Simulation summary

compound  space group  case  functional  result
bct silicon  I4/mmm  +1.5% uniaxial strain along [001]  SCC-DFTB (tight binding)  strain energy 2.274 meV/atom; longitudinal stress in uniaxial tension (+) or compression (−) 2.240 GPa
trigonal In<sub>3</sub>TeIS  P3m1  -  SevenNet-l3i5 (machine-learned potential)  modulus of rigidity (Hill average) 7.49 GPa; modulus of elasticity (Hill average) 20.25 GPa; C<sub>11</sub> 33.11 GPa; C<sub>12</sub> 19.88 GPa; C<sub>13</sub> 18.24 GPa; C<sub>33</sub> 27.90 GPa
tetragonal Ga<sub>2</sub>MoTi<sub>3</sub>  P4/mmm  -  HSE06 hybrid DFT  theoretical energy band gap 0.00 eV
orthorhombic HfSiC<sub>2</sub>  Pmc2<sub>1</sub>  -3.6% biaxial strain in the (001) plane  HSE06 hybrid DFT  theoretical energy band gap 1.04 eV